Calculated properties

We ran r2SCAN+rVV10 on an unsupported 12-cation-layer Hf0.5Zr0.5O2 (100) slab cleaved from the tetragonal P42/nmc phase (pristine surface, alternating planes of hafnium and zirconium, indexed using lattice parameters 3.6, 3.6 and 5.2 Å) (remark: not checked against measurements; it may have no barrier to the lower form; only metastable) and found that its average bond length d_avg in cation layer 1 counted from the side where the vacuum level is higher is 2.118 Å, its average bond length d_avg in cation layer 2 counted from the side where the vacuum level is higher is 2.135 Å, its average bond length d_avg in cation layer 3 counted from the side where the vacuum level is higher is 2.169 Å, its average bond length d_avg in cation layer 4 counted from the side where the vacuum level is higher is 2.151 Å, its average bond length d_avg in cation layer 5 counted from the side where the vacuum level is higher is 2.158 Å and its average bond length d_avg in cation layer 6 counted from the side where the vacuum level is higher is 2.146 Å.
When a vacuum-separated ZrO2 (100) slab containing 5 cation planes and constructed from the cubic structure (space group Fm-3m) (bare slab, symmetry preserved) is calculated with r2SCAN+rVV10 (remark: not checked against measurements; keeps its phase only while its symmetry is held), the mean cation–anion bond length in cation layer 1 (numbered from the surface, average of the two faces) is 2.087 Å, the mean cation–anion bond length in cation layer 2 (numbered from the surface, average of the two faces) is 2.180 Å and the mean cation–anion bond length in cation layer 3 (numbered from the surface, average of the two faces) is 2.204 Å.
When a free-standing (110) slab of polar orthorhombic (Pca21) HfO2 with 8 cation layers (polar axis: c, in-plane lattice: relaxed, reference area: as cut, adsorbates: none) is calculated with r2SCAN+rVV10 (remark: not checked against measurements), the mean cation–anion bond length in cation layer 1 (numbered from the surface, average of the two faces) is 2.062 Å, the mean cation–anion bond length in cation layer 2 (numbered from the surface, average of the two faces) is 2.128 Å, the mean cation–anion bond length in cation layer 3 (numbered from the surface, average of the two faces) is 2.128 Å and the mean cation–anion bond length in cation layer 4 (numbered from the surface, average of the two faces) is 2.133 Å.
When a wurtzite GaN (10-10) slab model (space group P63mc, 4 cation layers, no substrate) (uncovered surfaces) is calculated with r2SCAN+rVV10 (remark: not checked against measurements), the mean cation–anion bond length in cation layer 1 (numbered from the surface, average of the two faces) is 1.901 Å and the mean cation–anion bond length in cation layer 2 (numbered from the surface, average of the two faces) is 1.949 Å.